According to HSEsol, the (0001) surface of NpCl3 [P63/m] (10.5 Å film) has a largest spin moment on one atom of 3.953 μB.